Calculated properties

compound & space group & functional & remark & result \\
\hline
monoclinic intermetallic CrRu$_2$Pt$_6$ & No. 12 & LDA & not the ground state & total magnetic moment per atom 0.08 Bohr magnetons per atom \\
orthorhombic niobium iridium silicide NbIrSi & No. 62 & BLYP & - & average DOS within approximately ±0.4 eV of the Fermi level 0.409 states/eV per atom \\
rhombohedral Zr$_4$C$_3$O & No. 166 & PBEsol & without LO-TO splitting & maximum zone-center phonon frequency (no LO-TO splitting) 632 1/cm \\
orthorhombic titanium selenide Ti$_3$Se & No. 63 & MACE-MPA-0 (machine-learned potential) & - & lowest zone-center optical phonon frequency (negative if imaginary) 92.62 1/cm \\